Computed values

H2/Si(100)-(2×1)-F (one F bonded to each dimer atom), coverage 0.85 × 10¹⁴ cm⁻², molecular state / ωB97M-V//r2SCAN+rVV10 (remark: not checked against measurements) / adsorption energy (negative if bound) -0.11 eV
zincite (ZnO), Zn vacancy neighboring the H interstitial, charge -1, Cs symmetry, local vibrational mode: the 2nd highest of 5 found about its light atoms, a bend or wag of H across its bond to O / r2SCAN (remark: further local modes may be missing) / isotope shift of the harmonic wavenumber (D in place of the defect's H) -222.8 cm-1 / harmonic H/D wavenumber ratio (D in place of the defect's H) 1.341 / isotope shift of the harmonic wavenumber (¹⁸O in place of ¹⁶O at an O 0.98 Å from the defect's H) -3.1 cm-1
gaseous BCl2BCl / ωB97M-V//ωB97X-D3(BJ) (remark: not checked against measurements; a ground state's spin is unsure) / adiabatic electron affinity 1.49 eV
diamond-cubic Ge (space group Fd-3m), Sn on Ge's site next to interstitial H, net spin 0 μB at charge +1 and 1 μB at charge 0, in a metastable form at charge +1 / HSE06 + one-dimensional multiphonon theory (remark: one charge is never the lowest (negative U); the pair isn't bound at some charges; one charge would lose its carrier to a band; such values missed their lab check badly, and real capture can be far faster) / direct multiphonon capture cross-section at 300 K (hole capture at charge 0) 7.9e-16 cm² / direct multiphonon capture cross-section at 150 K (hole capture at charge 0) 4.2e-17 cm² / direct multiphonon capture cross-section at 450 K (hole capture at charge 0) 1.8e-15 cm² / direct multiphonon capture coefficient at 300 K (hole capture at charge 0) 1.5e-08 cm³/s / activation energy of the capture cross-section near 300 K (hole capture at charge 0) 0.07 eV
self-supporting (112)-cut sheet of tetragonal anatase (I41/amd) TiO2 made up of 6 layers of cations, with 1 × (3 O → 2 N) substitution on each surface per 29 Å² cell / r2SCAN+rVV10 (remark: not checked against measurements) / mean bond length in cation layer 1 (counted from the surface, mean of both faces) 1.913 Å / mean bond length in cation layer 2 (counted from the surface, mean of both faces) 2.000 Å / mean bond length in cation layer 3 (counted from the surface, mean of both faces) 1.950 Å
gas-phase reaction AlMe3 + H2S → AlMe2(SH) + CH4 / PBE0-D3(BJ) / magnitude of the transition state's imaginary frequency 910 cm-1 / S-H distance in the transition state (breaking bond) 1.560 Å / Al-C distance in the transition state (breaking bond) 2.088 Å / C-H distance in the transition state (forming bond) 1.584 Å / Al-S distance in the transition state (forming bond) 2.451 Å
reaction Ir(CH2CHCHCH2)Cp(g) + 18 HCOOH(g) → Ir(s) + 27 CO(g) + 29/2 H2(g) + 9 H2O(g) / ωB97M-V with measured sublimation enthalpies (remark: this method missed its lab check) / reaction enthalpy at 298 K 15.79 eV
hydroxylated (-111) face of monoclinic-phase HfO2 bearing 2.3 terminal and 2.3 bridging OH groups per square nanometer, Hf atom (bonded to 4 I, and to O of the surface) of intact adsorbed HfI4, coverage 0.76 × 10¹⁴ cm⁻² / PBEsol ΔSCF on r2SCAN+rVV10 geometries (remark: its lab check passed, but had no case like this; its calibration, in a metal, may not carry over; at best metastable, as a reacted form is lower; a bond of the surface opens; less sure for a transition metal in a compound) / core-level Hf 4f7/2 binding energy (from the vacuum level of the adsorbate-free surface, calibrated to one measured line) 21.74 eV
*SiHCl3 → *SiCl3 + *H on Mo3Si(110) (Si-terminated) / r2SCAN+rVV10//rev-vdW-DF2 (remark: not checked against measurements) / reaction energy (each species adsorbed separately) -0.84 eV
amorphous In-Zn oxide (In:Zn = 1:3), O atom (bonded to 2 In and 2 Zn at 2.01 to 2.16 Å), defect-free, quenched sample 3 / HSE06 on r2SCAN geometries (remark: such values missed their lab check; a learned potential made the glass) / quadrupole coupling C_Q of ¹⁷O -2.28 MHz
ZrSiO4 (space group I4_1/amd), oxygen–zirconium divacancy, ground-state configuration in each charge state / r2SCAN (remark: not checked against measurements) / lowest principal value of the elastic dipole (positive if it expands the crystal) (charge -2, Fermi level at the valence band top) 7.1 eV / middle principal value of the elastic dipole (positive if it expands the crystal) (charge -2, Fermi level at the valence band top) 10.1 eV / highest principal value of the elastic dipole (positive if it expands the crystal) (charge -2, Fermi level at the valence band top) 23.7 eV
transition state of the gas-phase ligand exchange Rh(acac)3 + AlH3 → RhH(acac)2 + AlH2(acac), singlet path; acac: acetylacetonate / ωB97X-D3(BJ) / magnitude of the imaginary frequency 304 cm-1 / Rh-Al distance (additional bond between the two reactants) 3.02 Å / Rh-Al Mayer bond order (additional bond between the two reactants) 0.19 / total Hirshfeld charge on the first reactant's atoms 0.25 e
amorphous mixed oxide of indium, gallium and zinc in the atomic proportions 1:1:2, In atom (neighbours O at 2.05, 2.07, 2.17, 2.27 and 2.42 Å; nearest metal Zn at 3.10 Å; 3.54 Å from the defect) at an O vacancy (charge +2; the missing O was bonded to 1 In, 1 Ga and 2 Zn; nearest metals Zn at 1.8 Å, In at 2.3 Å, Zn at 2.5 Å, Zn at 3.0 Å and Ga at 3.1 Å) / r2SCAN ΔSCF (remark: not checked against measurements; a learned potential made the glass; includes a lasting rearrangement of the glass; without the cell's charged background, about 0.2 eV higher per unit of positive charge) / core-level In 3d binding-energy shift (relative to its element's mean in the defect-free film) 0.21 eV
the reaction CH3N(CH2)CH2CH2N(CH3)CH3* → CH3N(CH3)CH2CH2NCH3* + CH2* on Ni/Si-terminated NiSi(111) / r2SCAN+rVV10//rev-vdW-DF2 (remark: not checked against measurements) / reaction energy (each species adsorbed separately) -1.03 eV
amorphous InGaZnO4 of low density (5.53 g/cm³), O atom (bonded to 3 In and 1 Zn; 3.68 Å from the defect) at an O vacancy (charge +2; the missing O was bonded to 3 In and 1 Ga; nearest metals Ga at 2.1 Å, In at 2.4 Å, In at 2.4 Å, In at 2.6 Å and In at 3.1 Å) / r2SCAN (remark: not checked against measurements; a learned potential made the glass; without the cell's charged background, about 0.2 eV higher per unit of positive charge; with the core hole its sign may differ) / initial-state O 1s binding-energy shift (relative to its element's mean in the defect-free film) 0.45 eV / initial-state O 1s binding-energy shift (relative to the same atom without the defect) 0.14 eV
In-Ga-O in the amorphous phase (In:Ga at. ratio 1:2), In atom (with a share of the trapped electrons; neighbours O at 2.11, 2.14, 2.14 and 2.60 Å; nearest metal In at 2.75 Å; 3.91 Å from the defect) at an O vacancy holding one H (charge -1; as H on metal; the missing O was bonded to 4 Ga; nearest metals Ga at 1.7 Å, Ga at 2.0 Å, Ga at 2.2 Å, Ga at 2.2 Å and Ga at 3.3 Å) / LAK ΔSCF on r2SCAN geometries (remark: not checked against measurements; a learned potential made the glass; it may ionize in a larger cell; metals trap two of the electrons, and in HSE06 such forms are almost never as stable as charge +1; without the cell's charged background, about 0.2 eV higher per unit of positive charge) / core-level In 3d binding-energy shift (relative to its element's mean in the defect-free film) -0.98 eV
single F atom inserted into amorphous Ta36Si14N50, averaged over the simulated samples, no tunneling contribution / RPBE + harmonic transition-state theory on rescaled r2SCAN geometries and vibrations (remark: not checked against measurements; a cell of the glass isn't fully settled; for H in metallic glasses such barriers are mostly above the measured ones; a learned potential made the glass; may be off by several orders of magnitude) / log10 of the diffusivity in m²/s (25 °C) -48.9 / log10 of the diffusivity in m²/s (100 °C) -40.4 / log10 of the diffusivity in m²/s (400 °C) -25.3
single gas-phase pair of neutral Sr and Re atoms, spin treatment: unrestricted, state: lowest found / scalar-relativistic r2SCAN (remark: spin-contaminated, so the true ground state's may differ) / net number of unpaired spins (2.4 Å apart) 3 / net number of unpaired spins (2.6 Å apart) 3
OH-terminated amorphous SiO2 (4.1 OH nm⁻²), reaction O-H* + HfCp(NMe2)3 → O-Hf(C5H5)(NMe2)2* + HNMe2 (HfCp(NMe2)3 = (cyclopentadienyl)tris(dimethylamido)hafnium) at a full inhibitor layer of butylphosphonic acid (bound by BuPO3H2 + OH* → PC4H10O3* + H2O; 3.4 per nm²), less one molecule per cell,, 1.45 nm² surface unit cell, gas-phase pressure of 10 Pa / transition-state theory on r2SCAN+rVV10 (remark: not checked against measurements; a spectator ligand has slipped on or left its metal; one patch of a glass that a learned potential made; the slab has a lower form; with estimated vibrations) / log10 of the net rate per site in s⁻¹, ignoring competing reactions (150 °C) -8.5 / log10 of the net rate per site in s⁻¹, ignoring competing reactions (250 °C) -7.8 / log10 of the net rate per site in s⁻¹, ignoring competing reactions (350 °C) -7.3
the aqueous cleavage of the Si-H bond of Si(GeH3)3-H (a cluster model of SiGe) by F⁻, 3 further explicit waters, etchant at 1 mol/L, associative path / LC-ωPBE-D3(BJ)/SMD//B3LYP-D4 (remark: this method missed its lab check) / Gibbs energy of the reactant complex relative to the separated reactants (25 °C) 30.9 kJ/mol / Gibbs energy of the first transition state relative to the separated reactants (Si-F forms, 25 °C) 78.6 kJ/mol / Gibbs energy of the intermediate relative to the separated reactants (adduct, 25 °C) 67.4 kJ/mol / Gibbs energy of the second transition state relative to the separated reactants (Si-H breaks and H transfer, 25 °C) 134.0 kJ/mol / Gibbs energy of the product complex relative to the separated reactants (25 °C) 15.9 kJ/mol
*CH2CHCC → *CHCHCC + *H on the Al/Ir-terminated IrAl(110) facet / r2SCAN+rVV10//rev-vdW-DF2 (remark: the same calculation in rev-vdW-DF2 missed its lab check) / activation barrier from the adsorbed reactant 0.39 eV
wurtzite AlN(0001) thin film sandwiched between IrAl(110) electrodes under short-circuit conditions, 8 cation planes thick, CsCl-type IrAl strained to fit the film, abrupt single-domain model, polarized from bottom to top, with one N moved from the film's outermost layer into the electrode at the bottom interface, one per 83 Å², neutral cell, planes counted from the interface that the polarization points away from / r2SCAN+rVV10 (remark: not checked against measurements; the electrode is strained by up to 5.8%; an electrode reconstructed) / density of states at the Fermi level in cation plane 7 0.0038 per eV per cation / density of states at the Fermi level in cation plane 8 0.013 per eV per cation
Rh (space group Fm-3m), Mg substituting for Rh at the unstable stacking fault for 1/6[11-2] slip on (111) / r2SCAN (remark: not checked against measurements) / segregation energy (on the site nearest the fault plane, negative if bound) -0.116 eV / change in the fault energy per 1% of sites (estimated for a dilute random solution) -7.3 mJ/m²
gaseous SiCl3(OH)⁻, doublet, anion of: trichloro(hydroxy)silane / ωB97X-D3(BJ) / shortest Si-Cl distance (center to ligand) 2.126 Å / longest Si-Cl distance (center to ligand) 2.336 Å / Si-O distance 1.668 Å / smallest Cl-Si-Cl angle 97 degrees / largest Cl-Si-Cl angle 160 degrees / smallest Cl-Si-O angle 92 degrees